{"compound": "ZrTiGe", "space_group": "P4/nmm", "method": "r²SCAN", "logarithmic volume derivative of the magnetic moment": 1.13, "bulk modulus under hydrostatic loading [GPa]": 133}
{"compound": "Rb2(N3)Br", "space_group": "P4/mbm", "method": "r2SCAN+rVV10", "m*_DOS (electrons) [mₑ]": 0.98, "effective DOS N_c (T = 300 K) [cm⁻³]": 2.4e+19, "energy difference between the first and second conduction bands [eV]": 0.22, "effective mass of holes [mₑ]": 2.6, "density-of-states mass m_d* for holes [mₑ]": 4.4, "hole effective density of states (Nv) at 300 K [cm⁻³]": 2.3e+20}
{"compound": "MgNi4Cu", "space_group": "F-43m", "method": "r²SCAN", "average volume of magnesium atoms by Bader partitioning [Å^3]": 5.3, "average volume of nickel atoms by Bader partitioning [Å^3]": 13.3, "average volume of copper atoms by Bader partitioning [Å^3]": 13.7}
{"compound": "ordered W5Ge0.5Si2.5", "space_group": "I422", "method": "r²SCAN", "formation energy from the elements [eV per atom]": -0.08}
{"compound": "Ni12Pt3Cu", "space_group": "P4/mmm", "method": "r²SCAN", "number of 3d electrons per nickel atom in filled states": 8.8, "Ni 3d-band center vs. E_F (occupied states) [eV]": -2.16, "number of 5d electrons per platinum atom in filled states": 9.0, "Pt 5d-band center vs. E_F (occupied states) [eV]": -4.05, "number of 3d electrons per copper atom in filled states": 9.7, "Cu 3d-band center vs. E_F (occupied states) [eV]": -2.99}
{"compound": "HfOsBe4", "space_group": "F-43m", "method": "HSE", "calculated lowest direct bandgap [eV]": 0.51, "calculated E_g (with SOC) [eV]": 0.38, "calculated smallest same-k valence-to-conduction gap with SOC [eV]": 0.47}
{"compound": "YPu3N4", "space_group": "Cmmm", "method": "r²SCAN", "magnetization [T]": 1.42, "spin polarisation P(E_F) [%]": 71}
{"compound": "Ac2CdMnO6", "space_group": "C2/m", "method": "r2SCAN+U", "volume per atom [Å³ per atom]": 13.5}
{"compound": "FrCl8", "space_group": "C2/m", "method": "r2SCAN+rVV10", "calculated band-gap energy [eV]": 0.00}
{"compound": "RbAsO2", "space_group": "Pbcm", "method": "r²SCAN", "B/G": 1.74, "longitudinal wave speed c_L [km s⁻¹]": 3.07, "shear sound velocity [km s⁻¹]": 1.75, "average sound velocity [km s⁻¹]": 1.94, "Debye temperature [K]": 214, "κ_min [W/m·K]": 0.50}
{"compound": "CsKCaF4", "space_group": "I4mm", "method": "r2SCAN shifted to the HSE06 gap", "long-wavelength refractive index": 1.45, "ion-clamped dielectric constant": 2.10, "index of refraction at 589 nm": 1.46, "Δn (long-wavelength limit)": 0.005, "birefringence Δn at 589 nm": 0.005, "V_d": 88}
{"compound": "Mn3AlC", "space_group": "Pm-3m", "method": "r²SCAN", "manganese electric field gradient (V_zz) [×10²¹ V/m²]": -10.9, "EFG asymmetry (Mn)": 0.00, "abs(C_Q) for Mn [MHz]": 87.1, "maximum manganese nuclear quadrupole resonance (NQR) frequency [MHz]": 26.1, "aluminum electric field gradient (V_zz) [×10²¹ V/m²]": 0.36, "EFG asymmetry (Al)": 0.00}
{"compound": "Mg2Ir2Zn", "space_group": "Immm", "method": "r²SCAN", "elastic constant C11 [GPa]": 225, "elastic constant C12 [GPa]": 149, "elastic constant C13 [GPa]": 54.0, "elastic constant C22 [GPa]": 265, "elastic constant C23 [GPa]": 79.8, "elastic constant C33 [GPa]": 149}
{"compound": "Li4PaSe4", "space_group": "C2/m", "method": "r2SCAN shifted to the HSE06 gap", "calculated absorption threshold measured from the band-gap energy [eV]": 0.36, "direct absorption onset at α = 10 μm⁻¹ [eV]": 4.95, "optical absorption coefficient for vertical transitions at a wavelength of 589 nm [per μm]": 0.00, "maximum theoretical PV efficiency for a 0.5-micrometer-thick absorber (direct absorption only) [%]": 3.4}
{"compound": "Mg2In3Ga4", "space_group": "P-1", "method": "r²SCAN", "400–700 nm absorption cross section per volume of a sphere in water in the small-particle limit [μm²/μm³]": 5.7, "700–1350 nm absorption cross section per volume of a sphere in water in the small-particle limit [μm²/μm³]": 1.7}
{"compound": "Pd6GeAs2", "space_group": "P-62m", "method": "r²SCAN", "formation energy from the elements [eV per atom]": -0.44}